Simulation summary

* Ti2NbSiC4 (P3m1): MACE-MPA-0 (machine-learned potential) (remark: without LO-TO splitting) highest zone-center phonon 562 cm-1
* ordered Al0.5In0.25Ga0.25P0.25Sb0.75 (Amm2): AM05 (remark: without LO-TO splitting) highest zone-center phonon 352 cm-1
* Cu2MgSiS4 (I-42m), (001)-plane biaxial strain: +2.25%, cell clamped out of plane: GGA-PBEsol (remark: without LO-TO splitting) highest zone-center phonon 472 cm-1
* SnHfS2Se2 (Imm2): r²SCAN (remark: without LO-TO splitting) highest zone-center phonon 322 cm-1
* CdZnIn4O8 (R3m), +0.8% biaxial strain in the (0001) plane: GGA-PBEsol (remark: without LO-TO splitting) highest zone-center phonon 604 cm-1
* K3BO3 (P63/m): r²SCAN (remark: without LO-TO splitting) highest zone-center phonon 1231 cm-1
* Zn2SrF6 (P-31m), -1% strain applied along the [1-100] axis: GGA-PBEsol (remark: without LO-TO splitting) highest zone-center phonon 440 cm-1
* MoV3 (P4/mmm): HSE (remark: without LO-TO splitting) highest zone-center phonon 298 cm-1
* AlCu2Ta (P4/mmm): r²SCAN (remark: without LO-TO splitting) highest zone-center phonon 300 cm-1
* GeSiS4 (I-4): PET-OMAD-S (machine-learned potential) (remark: without LO-TO splitting) highest zone-center phonon 519 cm-1
* AlMo2TiN4 (P3m1): GGA-PBEsol (remark: without LO-TO splitting) highest zone-center phonon 804 cm-1
* RuTi3 (Immm): GGA-PBEsol (remark: without LO-TO splitting) highest zone-center phonon 290 cm-1
* CsBC (P-6m2): r²SCAN (remark: without LO-TO splitting) highest zone-center phonon 746 cm-1
* Hg3NI3 (Pm): AM05 (remark: without LO-TO splitting) highest zone-center phonon 480 cm-1
* SrRh2Zn (R-3m): SevenNet-l3i5 (machine-learned potential) (remark: without LO-TO splitting) highest zone-center phonon 266 cm-1
* B2 strontium telluride: r²SCAN (remark: without LO-TO splitting) highest zone-center phonon 75 cm-1